Calculated properties

Task: estimate the LAK + Boltzmann transport with a constant mean free path result for CsCl-type ZnSc (structure optimized with r2SCAN) (remark: not checked against measurements).
Answer: transverse Lorentz-force magnetoresistance Δρ/ρ (mean over three axes, B × MFP = 100 T nm) 0.86 %, transverse Lorentz-force magnetoresistance Δρ/ρ (mean over three axes, B × MFP = 1000 T nm) 19 %, longitudinal Lorentz-force magnetoresistance Δρ/ρ<sub>0</sub> (three-axis mean, B × mean free path = 100 T nm) 0.18 % and longitudinal Lorentz-force magnetoresistance Δρ/ρ<sub>0</sub> (three-axis mean, B × mean free path = 1000 T nm) 3.5 %

Task: estimate the RPBE at r2SCAN's lattice result for an interstitial carbon atom neighboring antimony on a lattice site in Si-I (q = 0, point group Cs).
Answer: average C–Si bond length (3 bonds of the defect C, 64-site supercell, single k-point) 1.784 Å

Q: What does r2SCAN on HSE06 geometries give for an oxygen monovacancy neighboring aluminum-site germanium in α-Al<sub>2</sub>O<sub>3</sub> (charge -2, spin 1/2, about C1 symmetry, nucleus: Al with 5 O at 1.78 to 2.19 Å, 2.36 Å from the atom with the most spin) (remark: the isotropic part lacks core polarization)?
A: The ²⁷Al isotropic hyperfine coupling constant is 103 MHz and the ²⁷Al anisotropic hyperfine constant b (A∥ = a + 2b) is 6.20 MHz.

Q: What does PBEsol give for the bcc Mo(110)/Cl (12.5 atoms/nm²)/bcc Mo(110) interface (bottom-up layer sequence, 0° between close-packed rows) (remark: the same calculation in r2SCAN missed its lab check; an idealized interface; a small or negative work is unsure)?
A: The smallest work of separation among the possible fracture planes is 0.01 J/m².

Task: estimate the r2SCAN-D4/SMD//B3LYP-D4 result for the aqueous cleavage of the Si-N bond of Si(NH2)2F-NHSiH3 (a cluster model of silicon nitride) by H3PO4 (2 further explicit waters, etchant at 1 mol/L, associative path) (remark: this method missed its lab check; the change with temperature is unreliable; probably overstates the barrier, as another protonated group would leave first; ωB97M-V's Si-N barriers are far below those from measured etch rates).
Answer: log10 k (Eyring, per bond, k in s⁻¹, 80 °C, 1 M etchant) 9.6 and log10 k (Eyring, per bond, k in s⁻¹, 160 °C, 1 M etchant) 9.9

Task: estimate the scalar-relativistic r2SCAN result for a neutral Mo atom interacting with a neutral Ru atom in vacuum (state: lowest found, ratio: interaction energy / unscreened nuclear repulsion energy) (remark: not checked against measurements).
Answer: screening function χ at an internuclear separation of 1.3 Å 0.00173, screening function χ at an internuclear separation of 1.4 Å 0.000989, screening function χ at an internuclear separation of 1.5 Å 0.000493, screening function χ at an internuclear separation of 1.6 Å 0.000175, screening function χ at an internuclear separation of 1.8 Å -0.000131 and screening function χ at an internuclear separation of 2 Å -0.000197

Task: estimate the PBEsol result for the band of the rock of CH3 bonded to Si (the highest in wavenumber of 4 such; 2 modes per cell) at the reacting site after the step N-H* + SiMe3(NMe2) → N-SiMe2(NMe2)* + CH4 on β-Si<sub>3</sub>N<sub>4</sub>(0001) surface terminated with 6.0 NH<sub>2</sub> and 6.0 NH per nm² (A<sub>cell</sub> = 1.5 nm²) (remark: not checked against measurements; the product may have lower forms; rough, from few k-points).
Answer: absolute IR intensity A per cell (E ∥ surface, both directions summed) 240 km/mol

Q: What does r2SCAN give for an In atom (with a share of the trapped electrons; neighbours O at 2.16, 2.18, 2.25 and 2.38 Å; nearest metal Zn at 2.70 Å; 5.1 Å from the defect) at interstitial H (charge -1; as a hydroxyl; nearest metals In at 2.4 Å, In at 2.5 Å, Ga at 2.9 Å, Ga at 2.9 Å and In at 3.1 Å) in amorphous indium gallium zinc oxide with an atomic ratio of In:Ga:Zn = 4:2:3 (remark: such values missed their lab check, which had only other elements; a learned potential made the glass; it may ionize in a larger cell; metals trap two of the electrons, and in HSE06 such forms are almost never as stable as charge +1; includes a lasting rearrangement of the glass)?
A: The ¹¹⁵In NMR quadrupolar coupling parameter C_Q is -196 MHz and the η (EFG) is 0.24.

Task: estimate the r2SCAN+rVV10 result for the reaction MoCl5 → MoCl4* + Cl* at a full inhibitor layer of trimethoxy(phenyl)silane (bound by SiPh(OMe)3 → SiC8H11O2* + CH3O*; 1.1 per nm²) on clean TiN(100) (slab cell with a surface area of 1.78 nm²) (remark: its electronic state is in doubt).
Answer: reacting Mo-Cl distance at the transition state 3.68 Å, reacting Mo-Ti distance at the transition state 2.84 Å and reacting Cl-Ti distance at the transition state 3.20 Å

Q: What does transition-state theory on r2SCAN+rVV10 give for the reaction O-H* + MoO2Cl2 → O-MoO2Cl* + HCl at a full inhibitor layer of 1,3-diisopropylimidazol-2-ylidene (bound by IiPr + H* → C9H17N2*; 0.7 per nm²) on amorphous SiO<sub>2</sub> surface bearing 4.1 OH groups per nm² (1.45 nm² slab cell, gas phase at 10 Pa) (remark: not checked against measurements; from a constrained structure, not a true saddle; one patch of a glass that a learned potential made; the slab has a lower form; with estimated vibrations)?
A: The log10 of the site-normalised net rate (s⁻¹) at 250 °C, parallel reactions not considered is 3.9, the log10 of the site-normalised net rate (s⁻¹) at 400 °C, parallel reactions not considered is 3.9 and the log10 of the site-normalised net rate (s⁻¹) at 550 °C, parallel reactions not considered is 3.4.

Q: What does dielectric-dependent range-separated hybrid r2SCAN give for Cr_Se in free-standing monolayer 2H-WSe<sub>2</sub>?
A: The ground-state charge for electron chemical potential at midgap is 0.00 e, the most positive stable charge state is 1 e and the most negative stable charge state is -1 e.

Q: What does PW6B95-D3(BJ)//ωB97X-D3(BJ) give for the gas-phase addition pathway from MoO<sub>2</sub>Cl<sub>2</sub> + Si<sub>2</sub>H<sub>6</sub> to MoO(SiH<sub>3</sub>O)(SiH<sub>3</sub>)Cl<sub>2</sub> (remark: not checked against measurements)?
A: The H(products) − H(reactants) at 298 K is -62.5 kJ mol⁻¹.

Q: What does PBEsol on r2SCAN geometries give for an extra Al atom in organosilicate glass (SiCOH) with one methyl group to three Si (Fermi level at mid-gap) (remark: not checked against measurements; the glass is a bond-switching model)?
A: The q of the most stable charge state is 1 e.

Task: estimate the PBEsol + Boltzmann transport with a constant relaxation time result for NbTe4 (P4/mcc) (r2SCAN structure) (remark: the same calculation in r2SCAN missed its lab check on Hall coefficients for a constant mean free path; without dispersion, so weakly bound layers or chains may lie too far apart; so anisotropic that a polycrystal's value can lie far from the mean).
Answer: low-field ordinary Hall constant at 295 K for a field applied along the a direction (positive if hole-like) -7.08 ×10⁻¹⁰ m³/C, low-field ordinary Hall coefficient R<sub>H</sub> at 295 K for B ∥ c -44.5 ×10⁻¹⁰ m³/C and ordinary Hall coefficient R<sub>0</sub> in the weak-field limit at 295 K, averaged over directions (negative for electron-like carriers) -19.6 ×10⁻¹⁰ m³/C

Task: estimate the transition-state theory on rev-vdW-DF2//r2SCAN+rVV10 (no better than guessing on published processes) result for the initial uptake of (2,4-dimethylpentadienyl)(ethylcyclopentadienyl)ruthenium after the inhibitor (dimethylamino)trimethylsilane (100 Pa; a full layer wherever it stays) on Ru(0001) (bare) versus SiOCH, represented by methylated amorphous SiO<sub>2</sub> with 2.8 Si–CH<sub>3</sub> and 1.4 OH per nm² (precursor partial pressure 10 Pa) (remark: this method missed its lab check on sticking probabilities; first steps on ideal surfaces, not a film's selectivity; one patch of a glass that a learned potential made; the slab may have a lower form; this approach missed its lab check on selectivity; uptake on Ru(0001) may be too high; uptake on SiOCH is rough).
Answer: log10 of the uptake rate ratio of Ru(0001) to SiOCH at 150 °C 9.8, log10 of the uptake rate ratio of Ru(0001) to SiOCH at 250 °C 7.2 and log10 of the uptake rate ratio of Ru(0001) to SiOCH at 350 °C 6.0

Task: estimate the PBEsol ΔSCF on r2SCAN+rVV10 geometries result for an F atom (bonded to Mo; one of 3 alike) of intact adsorbed MoF6 on Ru(0001), with a quarter layer of O in hcp hollows (2×2) (coverage 0.99 per nm²) (remark: its lab check passed, but had no case like this; partly dissociated, with a bond stretched by over 18%).
Answer: F 1s core-electron binding energy (CEBE) from E<sub>F</sub> on a scale anchored to one measured line 683.36 eV